{"compound": "AlSiCN", "space_group": "P3m1, no. 156", "method": "r2SCAN", "density [g cm⁻³]": 3.25, "energy relative to competing phases [meV/atom]": 40, "crystal binding energy relative to isolated atoms [eV per atom]": 6.09}
{"compound": "FeAsSe", "space_group": "P21/c, no. 14", "expt.": "density = 7.24 g/cm³ (arsenopyrite type, 298 K, X-ray density)", "method": "r2SCAN+rVV10", "density [g cm⁻³]": 7.48, "energy relative to competing phases [meV/atom]": 30, "crystal binding energy relative to isolated atoms [eV per atom]": 3.80}
{"compound": "CdAsP", "space_group": "Pna21, no. 33", "method": "r2SCAN", "density [g cm⁻³]": 4.73, "energy relative to competing phases [meV/atom]": 27, "crystal binding energy relative to isolated atoms [eV per atom]": 2.59}
{"compound": "La3Zn3Ge2SbO14", "space_group": "P321", "method": "r2SCAN", "net spin moment [μB/atom]": 0.00}
{"compound": "ordered Sn0.75Ge0.25O2", "space_group": "P3221, no. 154", "method": "r2SCAN", "splitting between the lowest and next conduction bands at the conduction band minimum [eV]": 1.79, "minimum energy spacing between the highest and second-highest valence bands near the band edge [eV]": 0.00, "minimum eigenvalue of the hole effective-mass tensor [mₑ]": 7.14, "m_h* along the heaviest direction [mₑ]": 42.88, "splitting between the spin-up and spin-down valence band maxima [eV]": 0.00, "vertical energy spacing from the valence band edge to the next band below [eV]": 0.02}
{"compound": "InAlSb2", "space_group": "I-42d", "method": "r2SCAN's bands fitted to HSE06's (with spin-orbit coupling)", "bandgap of the input band structure (HSE06 with SOC) [eV]": 1.15}
{"compound": "Rb2Au3Pb", "space_group": "Pmma", "method": "r2SCAN", "G [GPa]": 11, "Young's modulus [GPa]": 30}
{"compound": "Ti3PbO", "space_group": "Cmcm", "method": "revTPSS", "net spin moment [μB/atom]": 0.00}
{"compound": "Ba3Au4Sn4", "space_group": "Immm, no. 71", "system": "(114) surface", "method": "PBEsol", "WF [eV]": 3.51}
{"compound": "rhombohedral aluminum carbide", "method": "PBE0", "net spin moment [μB/atom]": 0.00}
{"compound": "KAlTe2", "space_group": "I4/mcm", "method": "perturbation theory (r2SCAN)", "clamped-ion permittivity ε_∞ used for AMSET transport calculations": 5.7}
{"compound": "monocalcium aluminate (CaAl2O4)", "space_group": "P6322, no. 182", "system": "(10-10) surface", "method": "r2SCAN", "ionization energy [eV]": 5.45}
{"compound": "Li2EuGeS4", "space_group": "I-42m", "system": "(100) surface", "method": "r2SCAN", "ionization energy [eV]": 4.53}
{"compound": "monoclinic vanadium(III) oxide", "method": "r2SCAN+U, with HSE06's ε∞", "highest phonon frequency at Γ with the non-analytical term correction [cm⁻¹]": 767, "Δn(0)": 0.83}
{"compound": "RhSnS", "space_group": "P21/c, no. 14", "system": "(11-1) surface", "method": "r2SCAN", "remark": "may be polar", "surface energy σ [J/m^2]": 1.14}
{"compound": "LaIrSn", "space_group": "P-62m, no. 189", "system": "(10-10) surface", "method": "r2SCAN", "surface energy σ [J/m^2]": 1.14}